Computed values

| Compound | System | Functional | Remark | Result |
|---|---|---|---|---|
| fully strained Si0.5Ge0.5 on Si(001) | Si atom (bonded to 2 Si at 2.33 to 2.36 Å and 2 Ge at 2.39 to 2.43 Å; 3.9 Å from the defect's centre; 4.9 Å into the Si0.5Ge0.5 from the interface) at a Si vacancy (charge -1; spin moment 1 μB; 7.7 Å into the Si0.5Ge0.5 from the interface) in a stack | r²SCAN ΔSCF on HSE06 geometries | atoms' shifts narrowly missed their lab check; one small model of the interface; the mean of any spin-split line; the frozen core made Si's shifts 12% too large in test molecules | core-level Si 2p binding-energy shift (relative to the same atom without the defect) -0.38 eV |
| SiO2 on 4H-SiC(11-20) | Si atom (bonded to 2 O at 1.62 to 1.79 Å and 2 C at 1.82 to 1.83 Å; 1.7 Å from the defect's centre; 0.8 Å into the 4H-SiC from the interface) at a C vacancy (charge +2; 0.8 Å into the 4H-SiC from the interface) in a stack | PBEsol ΔSCF on HSE06 geometries | atoms' shifts narrowly missed their lab check; one small model of the interface; atoms move off their sites; the frozen core made Si's shifts 12% too large in test molecules | core-level Si 2p binding-energy shift (relative to the mean line inside the 4H-SiC without the defect) 2.44 eV; initial-state part of the Si 2p shift (relative to the mean line inside the 4H-SiC without the defect) 1.97 eV; final-state (screening) part of the Si 2p shift (relative to the mean line inside the 4H-SiC without the defect) 0.47 eV |
| HfO2/SiO2 on strained Si0.5Ge0.5(001) lattice-matched in plane to Si | Si atom (bonded to 3 O at 1.61 to 1.66 Å and 1 Si at 2.50 Å; 1.2 Å from the defect's centre; 2.5 Å into the amorphous SiO2 from the Si0.5Ge0.5/SiO2 interface at the channel's upper face) at an O vacancy (charge 0; 2.3 Å into the amorphous SiO2 from the Si0.5Ge0.5/SiO2 interface at the channel's upper face) in a stack | HSE06 ΔSCF | atoms' shifts narrowly missed their lab check; one small model of the interface; the alloy is an ordered stand-in; the frozen core made Si's shifts 12% too large in test molecules | core-level Si 2p binding-energy shift (relative to the same atom without the defect) -0.70 eV |
| SiO2 film on the Si(001) substrate | Si atom (bonded to 3 O at 1.64 to 1.65 Å and 1 Si at 2.36 Å; 1.3 Å from the defect's centre; 1.0 Å into the amorphous SiO2 from the interface) at a regular Si-Si bond with added F (charge -1; 0.3 Å into the amorphous SiO2 from the interface) in a stack | r²SCAN ΔSCF on HSE06 geometries | atoms' shifts narrowly missed their lab check; one small model of the interface; the passivant doesn't stay bonded at the defect; the frozen core made Si's shifts 12% too large in test molecules; includes this model's interface dipole | core-level Si 2p binding-energy shift (relative to the mean line inside the Si without the defect) 2.41 eV |
| SiO2 with an underlying Si3N4 layer | Si atom (bonded to 3 N at 1.60 to 1.68 Å; 2.1 Å from the defect's centre; 6.6 Å into the amorphous Si3N4 from the interface) at an N vacancy (charge 0; spin moment 1 μB; 6.2 Å into the amorphous Si3N4 from the interface) in a stack | r²SCAN ΔSCF on HSE06 geometries | atoms' shifts narrowly missed their lab check; one small model of the interface; the mean of any spin-split line; the frozen core made Si's shifts 12% too large in test molecules | core-level Si 2p binding-energy shift (relative to the same atom without the defect) -0.54 eV |
| zircon-type hafnium(IV) silicate | vacancy–lanthanum complex (V(O)–La(Hf)), charge +1, atom: Si with 4 O at 1.60 to 1.75 Å, 2.5 Å from the defect | PBEsol ΔSCF on r²SCAN geometries | such values missed their lab check; the frozen core may make Si's shifts 10 to 20% too large | core-level Si 2p binding-energy shift (relative to the perfect crystal) 0.70 eV |
| 4H-carborundum | silicon–arsenic complex (Si(C)–As(Si)), 4H polytype, charge -1, on the C site with 4 Si at 1.88 to 1.90 Å and the Si site with 4 C at 1.88 to 1.89 Å, atom: Si with 3 Si at 2.17 to 2.19 Å and 1 As at 2.23 Å, part of the defect | r²SCAN ΔSCF | such values missed their lab check; the frozen core may make Si's shifts 10 to 20% too large | core-level Si 2p binding-energy shift (relative to the mean over Si's sites in the perfect crystal) -2.85 eV; initial-state part of the Si 2p shift (relative to the mean over Si's sites in the perfect crystal) -2.41 eV; final-state (screening) part of the Si 2p shift (relative to the mean over Si's sites in the perfect crystal) -0.44 eV |
| Si4O5N2 film on the Si(001) substrate | Si atom (bonded to 1 F at 1.62 Å and 3 Si at 2.34 to 2.46 Å; bonded to the added F; 1.2 Å into the Si from the interface) at an O vacancy with added 2 F (charge 0; 1.5 Å into the amorphous Si4O5N2 from the interface) in a stack | PBEsol ΔSCF on HSE06 geometries | atoms' shifts narrowly missed their lab check; one small model of the interface; the frozen core made Si's shifts 12% too large in test molecules | core-level Si 2p binding-energy shift (relative to the same atom without the defect) 0.13 eV; initial-state part of the Si 2p shift (relative to the same atom without the defect) 0.11 eV; final-state (screening) part of the Si 2p shift (relative to the same atom without the defect) 0.02 eV |